DFT results

Li7TaO6 in R3 | DD-RSH-CAM with spin-orbit coupling | computed bandgap difference (lowest direct − fundamental, DD-RSH-CAM): 0.21 eV